Computed values

intermetallic Zr2Ir3In2 in R-3m, no. 166 was studied in PET-OMat-S (machine-learned potential), where its lowest zone-center optical phonon frequency (negative if imaginary) equals 68.87 1/cm.